Calculated properties

r2SCAN with HSE06 band edges + a polaron self-interaction correction gives K substituting for Ga in α-Ga₂O₃ (μi = μi(pure element) for every species) (remark: not converged with the cell's size; not checked against measurements) a formation energy ΔEf with the Fermi level at the center of the bandgap of 6.30 eV and an equilibrium charge state for a mid-gap Fermi level of -1 e. r2SCAN with HSE06 band edges gives Sc substituting for Ta in Ta₃N₅ in Cmcm, No. 63 (4c Wyckoff site, 6 N neighbors at an average of 2.08 Å, chemical potentials referenced to the elemental phases (Δμi = 0)) (remark: a lower state may be missing; not checked against measurements) a formation energy ΔEf with the Fermi level at the center of the bandgap of 0.39 eV and an equilibrium charge state for a mid-gap Fermi level of -2 e. r2SCAN+rVV10 with HSE06 band edges gives Ga substituting for Bi in BiSbTe₃ in P2/m, No. 10 (chemically ordered alloy, elemental reservoirs (Δμi = 0 for all species)) (remark: an unsure finite-size correction; not checked against measurements) a formation energy ΔEf with the Fermi level at the center of the bandgap of 0.34 eV and an equilibrium charge state for a mid-gap Fermi level of 0.00 e. HSE06 hybrid DFT predicts that interstitial C in ferroelectric LiTaO3 in R3c (with the pure elements as reservoirs) (remark: a lower state may be missing; not checked against measurements) has a formation energy ΔEf with the Fermi level at the center of the bandgap of 0.33 eV. HSE06 hybrid DFT gives interstitial Mn in α-SnO in P4/nmm (with the pure elements as reservoirs) (remark: an unsure finite-size correction; a lower state may be missing; a hybrid suits this metal reservoir poorly; not checked against measurements) a formation energy ΔEf with the Fermi level at the center of the bandgap of 1.84 eV, an equilibrium charge state for a mid-gap Fermi level of 1 e, an E_form at the VBM (q = +2) of 1.67 eV, an E_form at the VBM (q = +1) of 1.67 eV and an E_form at the VBM (q = 0) of 1.85 eV. rev-vdW-DF2 with HSE06 band edges predicts that O on As's site in Al4Sb3As in P-43m (an ordered alloy, with the pure elements as reservoirs) (remark: not checked against measurements) has a formation energy ΔEf with the Fermi level at the center of the bandgap of -1.47 eV and an equilibrium charge state for a mid-gap Fermi level of -1 e. r2SCAN+rVV10 with HSE06 band edges gives a Pt interstitial defect in InSb (μi = μi(pure element) for every species) (remark: an unsure finite-size correction; a lower state may be missing; not checked against measurements) a formation energy ΔEf with the Fermi level at the center of the bandgap of 1.00 eV and an equilibrium charge state for a mid-gap Fermi level of 0.00 e. rev-vdW-DF2 with HSE06 band edges gives Sr substituting for Al in Y₃Al₅O₁₂ garnet (substitutional 16a site bonded to 6 O, mean bond length at the site 1.92 Å, atoms exchanged with the pure elemental phases) (remark: not converged with the cell's size; not checked against measurements) a formation energy ΔEf with the Fermi level at the center of the bandgap of 3.78 eV and an equilibrium charge state for a mid-gap Fermi level of -1 e. HSE06 hybrid DFT gives Se substituting for O in rhombohedral LiNbO₃ in R3c, No. 161 (μi = μi(pure element) for every species) (remark: not checked against measurements) a formation energy ΔEf with the Fermi level at the center of the bandgap of 4.53 eV, an equilibrium charge state for a mid-gap Fermi level of 2 e, an E_form at the VBM (q = +4) of -5.58 eV, an E_form at the VBM (q = +2) of -0.60 eV and an E_form at the VBM (q = 0) of 5.41 eV. HSE06 hybrid DFT gives Bi substituting for Al in Al₈SbAs₇ in F4̄3m, No. 216 (ordered alloy, 16e Wyckoff site, 4-fold As coordination, average bond length 2.48 Å, chemical potentials of the pure elements) (remark: not checked against measurements) a formation energy ΔEf with the Fermi level at the center of the bandgap of 2.50 eV, an equilibrium charge state for a mid-gap Fermi level of 0.00 e, an E_form at the VBM (q = +2) of 1.59 eV, an E_form at the VBM (q = +1) of 1.78 eV and an E_form at the VBM (q = 0) of 2.50 eV. rev-vdW-DF2 with HSE06 band edges gives K on Sb's site in rhombohedral Sb2Te3 in R-3m (with the pure elements as reservoirs) (remark: an unsure finite-size correction; not checked against measurements) a formation energy ΔEf with the Fermi level at the center of the bandgap of -1.28 eV and an equilibrium charge state for a mid-gap Fermi level of -2 e. r2SCAN with HSE06 band edges predicts that Co substituting for Hf in HfO₂ in P4₂/nmc, No. 137 (μi = μi(pure element) for every species) (remark: not checked against measurements) has a formation energy ΔEf with the Fermi level at the center of the bandgap of 7.23 eV and an equilibrium charge state for a mid-gap Fermi level of -2 e.